Simulation summary

According to PET-OMat-S (machine-learned potential), a scandium-on-gadolinium substitution in A-gadolinium oxide (1 in 12) has a substitutional energy of 0.27 eV.
At the DFT (PBEsol) level, Mn substituting for Cr in Y2CrMoCSi2 in Cm (1 in 4) shows a substitutional energy of -0.21 eV.
According to PET-MAD-S 1.6 (machine-learned potential), Te substituting for S in HfZrCS in P-3m1 (1 in 8) has a substitutional energy of 2.83 eV.
At the r2SCAN+rVV10 level, a nickel-on-iron substitution in strontium iron gallium oxide (Sr₃Fe₂GaO₉) in P-3m1 (1 in 6) shows a substitutional energy of 2.38 eV.
At the vdW-DF level, a sulfur-on-fluorine substitution (site 2 of 3) in barium fluoride (Ba₂F₅) in Ibam (1 in 20) (remark: doubtful: it includes the strain energy of another functional's geometry) shows a substitutional energy of -0.45 eV.
At the PET-OMat-S (machine-learned potential) level, a selenium-on-carbon substitution (site 2 of 2) in B₃C₄Lu₄ in P2/m (1 in 16) shows a substitutional energy of 0.95 eV.
At the DFT (PBEsol) level, a copper-on-gallium substitution in Co₂GaIr₂Mn₂Si in P-4m2 (1 in 4) shows a substitutional energy of 1.19 eV.
According to r2SCAN meta-GGA, a bismuth-on-sulfur substitution in CuAu-type copper indium sulfide (1 in 16) has a substitutional energy of 2.42 eV.